DFT results

Calculations on a neutral Sb atom on Ge's site in clean Ge(111) 2×2 surface with Ge adatoms (surface supercell of 1.66 nm²) with r2SCAN+rVV10 yield a mean length of the Sb atom's bonds to the host (in an adatom's place) of 2.84 Å, a mean length of the Sb atom's bonds to the host (in the top atomic layer (a site that bears an adatom)) of 2.74 Å, a mean antimony–host bond length at a threefold site in the top atomic layer of 2.63 Å, an average Sb–host bond length for Sb in the third atomic layer of 2.66 Å and an average bond length between a Sb atom in the sixth atomic layer and its host neighbors of 2.63 Å.
With r2SCAN+rVV10, we obtain for a neutral Sb atom on N's site in clean GaN(0001) surface with gallium adatoms in a (2×2) arrangement (surface supercell of 1.05 nm²) (remark: a structure isn't fully relaxed; includes a rearrangement of the surface; its electronic state is in doubt) an avg. Sb-host bond length (Sb in atomic layer 2) of 2.59 Å.